Calculated properties

V3Ge on GaN(10-10) by r²SCAN with HSE06 band edges (remark: this method failed its lab check) → Schottky barrier Φ_n 0.62 eV, Schottky barrier Φ_p 2.53 eV
P-3m1 CaZn2P2(0001) with a Pm-3m TbZn(110) overlayer by r²SCAN+rVV10 with HSE06 band edges (remark: this method failed a lab check: a barrier's change between two metals on one substrate; 4f levels left out) → Schottky barrier Φ_n 0.97 eV, Schottky barrier Φ_p 0.52 eV
6H-SiC(000-1) covered by NbPd3 by r²SCAN with HSE06 band edges (remark: this method failed its lab check) → Schottky barrier Φ_n 0.63 eV, Schottky barrier Φ_p 2.28 eV
Zr-ended SrZrO3(101) with a RuAl(110) overlayer by r²SCAN+rVV10 with HSE06 band edges → Schottky barrier Φ_n 2.30 eV
Pa-3 CuS2(100) on I-42d ZnSnSb2(100) by r²SCAN+rVV10 with HSE06 band edges (remark: this method failed a lab check: a barrier's change between two metals on one substrate) → Schottky barrier Φ_n 0.36 eV, Schottky barrier Φ_p 0.00 eV
1L-h-BN on a V(110) electrode by r²SCAN+rVV10 with HSE06 band edges → Schottky barrier Φ_n 1.925 eV, Schottky barrier Φ_p 3.696 eV
amorphous Hf0.7Si0.3O1.45N0.36 on 4H-SiC by r²SCAN with hybrid band edges (remark: a learned potential made the glass; this method failed a lab check: barrier for electrons) → electron tunneling barrier 0.972 eV
SiGe–Ta2O5 interface by r²SCAN with hybrid band edges (remark: a learned potential made the glass; this method failed its lab check) → electron tunneling barrier 0.824 eV, hole tunneling barrier 3.975 eV
AlGaN2(000-1) covered by Pt3Sn by r²SCAN with HSE06 band edges (remark: this method failed its lab check) → Schottky barrier Φ_n 2.61 eV, Schottky barrier Φ_p 1.58 eV
YIn3 on Ge(111) by r²SCAN with HSE06 band edges (remark: this method failed its lab check) → Schottky barrier Φ_n 0.35 eV, Schottky barrier Φ_p 0.30 eV
GaP(110) covered by ZrGa by r²SCAN with HSE06 band edges (remark: this method failed its lab check) → Schottky barrier Φ_n 1.24 eV, Schottky barrier Φ_p 1.00 eV
Pm-3m CsHgF3(110) with a Pm-3m HfRu(110) overlayer by r²SCAN+rVV10 with HSE06 band edges (remark: this method failed a lab check: a barrier's change between two metals on one substrate) → Schottky barrier Φ_n -0.07 eV, Schottky barrier Φ_p 2.40 eV